Simulation summary

ScTaO4 (space group P2/m, No. 10), ultrathin sheet, 1 layer / GGA-PBEsol / ionization potential: 8.18 eV
LaH2Cl (space group R-3m, No. 166), ultrathin sheet, 1 layer / r2SCAN+D4 / ionization potential: 6.48 eV
KTlCl2 (space group R3m), (11-20) surface, 6.5 Å film / HSE / ionization potential: 6.29 eV
(010) CsRbPdSe2 surface (space group Imm2, No. 44), 7.6 Å film / r²SCAN / ionization potential: 3.88 eV
(100) HgTlCl surface (space group P4/nmm, No. 129), 6.5 Å film / WC / ionization potential: 5.48 eV
(11-20) RbZnP surface (space group P6_3/mmc, No. 194), 8.1 Å film / GGA-PBEsol / ionization potential: 3.55 eV
(100) Ga3Al2P4Sb surface (space group Imm2, No. 44), 7.9 Å film / BLYP / ionization potential: 4.35 eV
Bi2S2Se, ultrathin sheet / r2SCAN+D4 / ionization potential: 6.62 eV
WMoS2Te2 (space group Pm, No. 6), ultrathin sheet, 3 layers / HSE (remark: doubtful) / ionization potential: 5.31 eV
(0001) Mg3BN3 surface (space group P6_3/m, No. 176), 6.7 Å film / HSE / ionization potential: 5.53 eV
Al2PSb (space group R3m), (11-20) surface, 6.2 Å film / BEEF-vdW / ionization potential: 5.31 eV
RhAlCl6, Pt_Rh in a sheet, 1 in 4 / HSEsol / ionization potential: 7.04 eV
TaOI2, ultrathin sheet / HISS / ionization potential: 5.96 eV
(001) scheelite ScVO4 surface, 5.3 Å film / HSE / ionization potential: 8.98 eV
SbTeCl (space group P3m1, No. 156), ultrathin sheet, 1 layer / rVV10 (remark: doubtful) / ionization potential: 6.94 eV
(001) ScSeS surface (space group C2/m, No. 12), 15.1 Å film / HSE / ionization potential: 5.61 eV
(010) CuHgO2 surface (space group C2/m, No. 12), 4.5 Å film / r²SCAN / ionization potential: 5.17 eV
LaCuO3 (space group Pbcm), (010) surface, 12.6 Å film / WC / ionization potential: 4.58 eV
(100) YCuOSe surface (space group P4/nmm, No. 129), 7.7 Å film / HISS / ionization potential: 4.41 eV
(100) Pb3CdS4 surface (space group Imm2, No. 44), 4.1 Å film / HSE12+SOC / ionization potential: 5.71 eV
(110) K3NbSe2Te2 surface (space group Fmm2, No. 42), 12.1 Å film / HISS / ionization potential: 5.86 eV
Ge2SnF8, sheet / GGA-PBEsol / ionization potential: 7.10 eV
HfTiSnS6 (space group R3, No. 146), ultrathin sheet, 2 layers / DFT-LDA (remark: doubtful: the cells may differ in a second way, such as a distortion that only some of them made, so their differences needn't come from the stated change) / ionization potential: 6.68 eV
YAgS2, slab cut parallel to the (001) plane, about 12 Å thick (on the ordered crystal's own axes), with O for the outermost S / HISS / ionization potential: 4.01 eV
BaSbSe2F (space group P2_1/c, No. 14), ultrathin sheet, 2 layers / rev-vdW-DF2 / ionization potential: 5.63 eV
(110) chalcopyrite ZnGeN2 surface, 8.0 Å film / r²SCAN / ionization potential: 5.97 eV
(100) Hf2WTiO8 surface (space group Imm2, No. 44), 10.0 Å film / HSE / ionization potential: 5.13 eV
(100) Cu2InAlTe4 surface (space group I-4, No. 82), 6.1 Å film / HSE / ionization potential: 5.30 eV
(001) GeSi5 surface (space group P2_1/m, No. 11), 9.5 Å film, hydrogen-capped / BEEF-vdW / ionization potential: 5.12 eV
HfSeTe (space group Cm), sheet, 1 layer / r2SCAN+D3(BJ) / ionization potential: 4.96 eV
Ga2Al3As3Sb2 (space group I-4m2), (100) surface, 6.2 Å film / HSE / ionization potential: 5.22 eV
(010) SnSi6C surface (space group Cm, No. 8), 7.3 Å film / r²SCAN / ionization potential: 4.68 eV